Computed values

According to B3LYP-D4/C-PCM, water-solvated Ti(OH)F₂-OTi(OH)₃ (starting structure, before any attack on the bond at the dash) has a Ti-O distance (bond to the leaving group) of 1.766 Å.

At the B3LYP-D4/C-PCM level, the Ti(OH)₃-OTi(OH)₃ cluster model of TiO₂ at the second transition state of titanium–oxygen bond scission by H₂PO₄⁻ in aqueous medium (3 further explicit waters, etchant at 1 mol/L, a path on which the metal first binds the new group; at this point: Ti-O breaks) shows a Ti-O distance (bond to the leaving group) of 2.785 Å and a magnitude of the imaginary frequency of 84 cm-1.

At the B3LYP-D4/C-PCM level, the first transition state in the aqueous cleavage of the Ti-O bond of Ti(OSiH3)2(OH)-OSiH3 (a cluster model of a silicate of Ti) by F⁻ (3 further explicit waters, etchant at 1 mol/L, a path on which the metal first binds the new group; at this point: Ti-F forms) shows a Ti-O distance (bond to the leaving group) of 1.807 Å, a magnitude of the imaginary frequency of 92 cm-1, a Ti-F distance (forming bond) of 2.876 Å and an angle between the forming bond and the bond to the leaving group of 168 degrees.